Within PBEsol, neutral Sn$_{Zn}$ (4-fold site) in Ba$_2$AgZn$_3$Sn$_4$ [#115] (30-atom cell, chemical potentials of the pure elements) is found to have a defect formation energy of 0.2 eV. Within r2SCAN, Cs$_3$IrF$_6$ [#12] is found to have a calculated lowest direct band-gap energy E$_{dir}$ of 3.121 eV. The (100) surface of Zr2Ag3 [P4/nmm] (3.5 Å film) was studied in r2SCAN+D3(BJ)-ATM, where its E$_{surf}$ equals 1.8 J/m². The (001) surface of ScNi4As2 [P42/mnm] (5.6 Å film) was studied in r2SCAN, where its E$_{surf}$ equals 1.7 J/m². The (001) surface of Zn2ZrGe2 [Cmcm] (3.8 Å film) was studied in r2SCAN+SOC, where its vacuum work function equals 4.4 eV. Within HISS, Mg$_6$PtAg$_2$ [#164] is found to have a calculated VBM–CBM gap of 0.0 eV. Within HSE06, the (100) surface plane of AgHg$_2$AlS$_4$ [#121] (thickness t = 5.8 Å) is found to have an E$_{surf}$ of 0.4 J/m². Mg$_6$MnGa$_2$ [#189] was studied in PBEsol (remark: not the ground state), where its density of states within about 0.2 eV of the Fermi energy equals 0.573 states/eV per atom, its electron spin polarization in an energy window around E$_F$ equals -50.28 %, its shear modulus (VRH average) equals 29.63 GPa, its E$_{VRH}$ equals 73.28 GPa, its C$_{11}$ equals 98.02 GPa and its C$_{12}$ equals 25.99 GPa. Within r2SCAN, neutral V$_{W}$ (site 1 of 3) in TaW$_7$ [#115] (periodic cell with 32 atoms) is found to have a density of states within about 0.4 eV of the Fermi energy of 0.600 states/eV per atom. Within MACE-MPA-0 (machine-learned potential), Fe$_4$Pt$_5$ [#139] is found to have a bulk modulus of 209 GPa. Within BEEF-vdW, the (110) surface plane of InGa$_2$As$_3$ [#20] (thickness t = 16.5 Å) (remark: doubtful: it includes the strain energy of another functional's geometry) is found to have an E$_{surf}$ of 0.7 J/m². Within r2SCAN+SOC, neutral V$_{Ti}$ (4-fold site) in Ti$_4$GaC$_2$ [#63] (periodic cell with 42 atoms) is found to have a density of states within about 0.4 eV of the Fermi energy of 0.510 states/eV per atom.